Calculated properties

| Formula | Space group | Method | Result |
|---|---|---|---|
| C$_{8}$H$_{17}$BrN$_{2}$ | P2$_{1}$, monoclinic | r2SCAN+rVV10 | average C Bader charge 0.23 e; average H Bader charge 0.06 e; average N Bader charge -1.02 e; average Br Bader charge -0.77 e |
| intermetallic Ta$_{6}$NiAu | Pm$\bar{3}$, cubic | r2SCAN | optical dielectric constant (real part, 633 nm) -0.68; imaginary relative permittivity (2nk) at 633 nm 34 |
| HfNb$_{3}$Sn$_{2}$C$_{2}$ (hafnium niobium tin carbide) | P3m1, trigonal | r2SCAN | Fermi-level density of states 0.51 per eV per atom |
| zeolite Li-ABW (LiAlSiO$_{4}$·H$_{2}$O) | - | r2SCAN shifted to the HSE06 gap | direct-transition absorption onset at α = 1 × 10⁴ cm⁻¹ 7.84 eV; calculated onset–gap separation (E$_{onset}$ − E$_{gap}$) 1.15 eV; direct-transition absorption onset at α = 10 × 10⁴ cm⁻¹ 8.30 eV; α at 589 nm (direct transitions only) 0.00 per μm; limiting efficiency of a 0.5-micrometre-thick solar cell based on the direct absorption spectrum 0.0 % |
| Sr2HfTaO6 | Fm-3m | r2SCAN | Fermi-level density of states 0.20 per eV per atom |
| Cl1 O4 Pb1 Re1 | Pmn2$_{1}$, orthorhombic | r2SCAN shifted to the HSE06 gap with spin–orbit coupling | direct-transition absorption onset at α = 1 × 10⁴ cm⁻¹ 4.36 eV; calculated onset–gap separation (E$_{onset}$ − E$_{gap}$) 0.11 eV; direct-transition absorption onset at α = 10 × 10⁴ cm⁻¹ 4.49 eV; α at 589 nm (direct transitions only) 0.00 per μm; limiting efficiency of a 0.5-micrometre-thick solar cell based on the direct absorption spectrum 0.0 % |
| S2 Se1 Zr2 | C2/m, monoclinic | r2SCAN | formation energy -1.77 eV per atom |
| YRh4ZnGa2 | P4/mmm | r2SCAN | Fermi-level DOS projected onto Y 4d orbitals (per eV per Y atom) 0.13; Fermi-level DOS projected onto Rh 4d orbitals (per eV per Rh atom) 0.25; Fermi-level DOS projected onto Zn 3d orbitals (per eV per Zn atom) 0.014; Fermi-level DOS projected onto Ga 4s orbitals (per eV per Ga atom) 0.027; Fermi-level DOS projected onto Ga 4p orbitals (per eV per Ga atom) 0.11 |
| Ba$_{2}$TiSe$_{4}$ (barium titanium selenide) | Pnma, orthorhombic | r2SCAN+rVV10 shifted to the HSE06 gap | calculated onset–gap separation (E$_{onset}$ − E$_{gap}$) 0.24 eV; direct-transition absorption onset at α = 10 × 10⁴ cm⁻¹ 2.79 eV; α at 589 nm (direct transitions only) 0.00 per μm; limiting efficiency of a 0.5-micrometre-thick solar cell based on the direct absorption spectrum 9.9 % |
| HfNiSb | P-6m2 | r2SCAN | bare plasma frequency ω$_{pl}$ 4.26 eV; Fermi velocity v$_{F}$ (rms) 4.24 ×10⁵ m/s; electrical resistivity times electron MFP 12.4 ×10⁻¹⁶ Ω m²; minimum unscreened plasma frequency 4.00 eV; maximum Drude plasma frequency 4.75 eV; electrical resistivity times electron mean free path (ρ·λ) for transport along the best axis 9.33 ×10⁻¹⁶ Ω m² |
| intermetallic Zr$_{3}$Nb$_{2}$Ga$_{3}$ | P6$_{3}$/mcm, hexagonal | r2SCAN | unscreened plasma energy of the conduction electrons 2.55 eV; lowest of the three principal unscreened plasma energies 2.26 eV; lowest plasmon excitation energy 17.30 eV; solar absorptance α$_{s}$ (opaque) 45 %; luminous transmittance of a 10 nm thick film 20 %; spectral width of the hyperbolic regime 0.00 eV |
| KCuPu2Te4 | Cmcm | r2SCAN+rVV10 | Pu-projected spin moment magnitude from a calculation with spin-orbit coupling 4.78 μ_B |